Computed values

Q: What does MS1 give for ZrTi2SnSe8 [P2, no. 3] (remark: doubtful: it includes the strain energy of another functional's geometry)?
A: The alloy formation enthalpy from the P2/m parent compounds ZrSn3Se8 and ZrTi3Se8 is 22.66 meV atom⁻¹.